DFT results

r2SCAN predicts that an ordered Hf<sub>0.5</sub>Zr<sub>0.5</sub>O<sub>2</sub>(100) slab (No. 65) (10.2 Å slab) has a surface energy of 1.3 J/m2.
PBEsol predicts that Li<sub>2</sub>NbBiO<sub>6</sub> (No. 148) has a mean electron mass of 0.71 m_e.
MACE-MPA-0 (machine-learned potential) gives ZrTiVN<sub>3</sub> (No. 156) an elastic constant C44 of 135.7 GPa, a Poisson's ratio (Hill average) of 0.294, a longitudinal speed of sound in a polycrystal of 7.950 km/s, a transverse speed of sound in a polycrystal of 4.292 km/s and an elastic Debye temperature of 659.4 K.
r2SCAN gives a CoPd(001) slab (No. 12) (13.1 Å slab) a net moment of 1.2 μB/atom.
PBEsol gives neutral W on the Al site (W<sub>Al</sub>) (next to 8 Al, 1 Ti and 3 W) in TiWAl<sub>6</sub> (No. 12) (24-atom supercell, referenced to the pure elements) a defect formation energy of 2.2 eV.
PBE gives a hexagonal gadolinium(III) oxide(0001) slab (No. 164) (17.9 Å slab) a surface energy of 0.7 J/m2.
PBE gives a rocksalt indium(III) nitride(001) slab (No. 225) (4.6 Å slab) (remark: doubtful: it includes the strain energy of another functional's geometry) a surface energy of 0.8 J/m2.
HSE06 predicts that an ordered Sc<sub>0.5</sub>Al<sub>0.5</sub>N(11-20) slab (No. 166) (7.6 Å slab) has an electron affinity of 2.7 eV.
PBEsol gives a neutral Li monovacancy (V<sub>Li</sub>) in LiNbO3-type lithium metatantalate (supercell of 40 atoms) a net spin moment of the cell of 0.999 μB and a largest spin moment on one atom of 0.106 μB.
PBE predicts that Ga4Al3InN8 (R-3m) has a density of 6.260 g/cm³, a mean distance to the nearest neighbour of 2.106 Å, a lattice constant a of 6.042 Å, a lattice constant c of 14.77 Å, a mean distance from In to its 6 nearest neighbours of 2.202 Å and a mean distance from Al to its 6 nearest neighbours of 2.101 Å.
r²SCAN+D3(BJ) predicts that ordered In<sub>0.25</sub>Ga<sub>0.75</sub>S (No. 156) has a calculated widest gap near the Fermi level of 1.771 eV and a calculated gap between filled and empty levels of 1.771 eV.
PBEsol gives the (10-10) surface of CaMg2 (P63/mmc) (10.8 Å film) a density of states within about 0.2 eV of the Fermi level of 0.842 states/eV per atom.
PBEsol predicts that a Sr<sub>2</sub>ScVO<sub>6</sub>(100) slab (No. 87) (8.3 Å slab) has a calculated smallest direct gap of 1.655 eV.
r2SCAN predicts that CsRbAl<sub>2</sub>As<sub>2</sub>O<sub>7</sub> (No. 44) has an energy of mixing from Cs2Al2As2O7 and Rb2Al2As2O7 in the Imm2 structure of -0.362 meV/atom.
HSE06@PBE predicts that the (001) surface of Ruddlesden-Popper Ba2PbO4 (I4/mmm) (13.3 Å film) has a calculated smallest direct gap of 3.068 eV.
HSE06 predicts that K4HfZrF12 (C2) (remark: doubtful: it includes the strain energy of another functional's geometry) has an energy of mixing from K2HfF6 and K2ZrF6 in the C2/c structure of -0.021 meV/atom.
rev-vdW-DF2 gives a nanosheet of AgBiPCl (No. 160) (2-layer) a cleavage energy of 1.1 J/m2.
vdW-DF-cx gives a HfGa2-type TiAl<sub>2</sub>(001) slab (12.2 Å slab) a density of states within about 0.2 eV of the Fermi level of 0.481 states/eV per atom.
HSE06@PBE predicts that a chalcopyrite silver aluminium telluride(110) slab (8.8 Å slab) has a calculated smallest direct gap of 2.230 eV. Measurements on bulk AgAlTe2 (I-42d) find a band gap of 2.27 eV.
mBJ predicts that AlTaO<sub>4</sub> (aluminium tantalate) (No. 109) (remark: doubtful) has a mean electron mass of 1.81 m_e.
LAK gives a SnPbSeTe(100) slab (No. 129) (8.8 Å slab) an electron affinity of 3.6 eV.
PBEsol gives a GaAlNAs(11-20) slab (No. 156) (5.3 Å slab) an ionization energy of 5.0 eV.
PBEsol predicts that LiSrAlIn2P4 (P-42m) has a mean electron mass of 0.09 m_e.
PBE predicts that SnSi<sub>5</sub>Ge<sub>3</sub>C<sub>3</sub> (No. 8) has an energy of formation of 0.3 eV/atom.
PBE+D3(BJ) gives ZrSnS2Te2 (P3m1) a density of states within about 0.4 eV of the Fermi level of 0.297 states/eV per atom.
revPBE gives a CoCu<sub>2</sub>(0001) slab (No. 164) (19.0 Å slab) a work function of 4.7 eV.
PBEsol predicts that Rb<sub>3</sub>TlGa<sub>4</sub>Se<sub>4</sub>Te<sub>4</sub> (No. 21) has a volume of 30 Å³/atom.
PBE gives K2ReI4Cl2 (I4/mmm) an energy of formation of -0.9 eV/atom.
PBEsol predicts that a Mg<sub>2</sub>PtSi(10-10) slab (No. 194) (3.7 Å slab) has a work function of 3.4 eV.
WC gives the (010) surface of SnGeSTe (Cm) (8.4 Å film) (remark: doubtful: it includes the strain energy of another functional's geometry) a surface energy of 0.4 J/m2.
PBEsol predicts that a B2 PdAl(110) slab (10.8 Å slab) has a mean distance to the nearest neighbour of 2.577 Å, a distance between the film's outermost nuclei of 8.660 Å and a shortest distance between two atoms of 2.529 Å.
PBE gives MnVP<sub>2</sub> (No. 31) (remark: doubtful: it includes the strain energy of another functional's geometry) an energy of formation of -0.6 eV/atom.